* CoMg$_{2}$Sc in P4mm: DFT (r2SCAN) average Bader charge of Sc 1.28 e, average Bader charge of Mg 0.55 e, average Bader charge of Co -2.38 e
* BaLa$_{2}$O$_{5}$Pt in P4/mbm: DFT (r2SCAN) average Bader charge of Ba 1.56 e, average Bader charge of La 2.08 e, average Bader charge of Pt 0.70 e, average Bader charge of O -1.28 e
* Ge$_{6}$Ni$_{7}$Zr$_{4}$ in Im$\bar{3}$m: DFT (r2SCAN) average Bader charge of Zr 1.62 e, average Bader charge of Ni -0.43 e, average Bader charge of Ge -0.58 e
* GaTe$_{5}$Y$_{6}$ in C2/m: r²SCAN+rVV10 average Bader charge of Y 1.65 e, average Bader charge of Ga -2.35 e, average Bader charge of Te -1.51 e
* BaP$_{4}$Th$_{2}$Zn in Cmcm: r²SCAN+rVV10 average Bader charge of Ba 1.41 e, average Bader charge of Th 2.09 e, average Bader charge of Zn 0.52 e, average Bader charge of P -1.53 e
* AsAu$_{2}$Ca$_{2}$P in P$\bar{6}$m2: DFT (r2SCAN) average Bader charge of Ca 1.48 e, average Bader charge of Au -0.71 e, average Bader charge of As -0.71 e, average Bader charge of P -0.85 e
* Co$_{12}$Pt$_{17}$ in I$\bar{4}$3m: DFT (r2SCAN) average Bader charge of Co 0.51 e, average Bader charge of Pt -0.36 e
* InRu$_{4}$Sn$_{6}$ in I$\bar{4}$2m: DFT (r2SCAN) average Bader charge of Ru -0.74 e, average Bader charge of In 0.45 e, average Bader charge of Sn 0.42 e
* BiInPo in Pnma: r²SCAN+rVV10 average Bader charge of In 0.52 e, average Bader charge of Bi -0.02 e, average Bader charge of Po -0.50 e
* Mn$_{8}$Si in Fmm2: DFT (r2SCAN) average Bader charge of Mn 0.10 e, average Bader charge of Si -0.82 e
* Ce$_{2}$Ge$_{3}$O$_{9}$ in P$\bar{1}$: r²SCAN+U average Bader charge of Ce 2.24 e, average Bader charge of Ge 2.49 e, average Bader charge of O -1.33 e
* Pd$_{14}$PtV in P4/mmm: DFT (r2SCAN) average Bader charge of V 1.31 e, average Bader charge of Pd -0.08 e, average Bader charge of Pt -0.22 e
* ordered PdIn$_{0.5}$Ga$_{0.5}$ in P2$_{1}$: DFT (r2SCAN) average Bader charge of Pd -0.55 e, average Bader charge of In 0.63 e, average Bader charge of Ga 0.47 e
* Tl2OsO2F4 in C2/m: DFT (r2SCAN) average Bader charge of Tl 0.92 e, average Bader charge of Os 2.66 e, average Bader charge of O -0.85 e, average Bader charge of F -0.70 e
* orthorhombic CoO$_{3}$Tm: r²SCAN+U average Bader charge of Tm 2.21 e, average Bader charge of Co 1.49 e, average Bader charge of O -1.24 e
* Ca$_{8}$Rh$_{2}$Zn in Cm: DFT (r2SCAN) average Bader charge of Ca 1.11 e, average Bader charge of Rh -3.31 e, average Bader charge of Zn -2.28 e